{"compound": "TiCoSi", "space_group": "P4/nmm", "method": "DFT-LDA", "density of states within about 0.4 eV of the Fermi energy [states/eV per atom]": 0.741}
{"compound": "CuNiAuIn2", "space_group": "Cm", "method": "DFT (r2SCAN)", "density of states within about 0.4 eV of the Fermi energy [states/eV per atom]": 0.403, "highest Γ-point phonon frequency of the simulation cell [cm-1]": 234.5}